O vacancy in amorphous In–Sn–Zn–O with a cation ratio In:Sn:Zn of 3:1:2 was studied in DD-PBE0 (remark: a learned potential made the glass; not checked against measurements; only 6 of 24 sites gave a value; in r2SCAN it would probably ionise first at most sites; a larger cell would probably lower r2SCAN's barrier at most sites), where its site-to-site standard deviation of the minimum single-hop vacancy migration barrier, q = 0 equals 0.91 eV.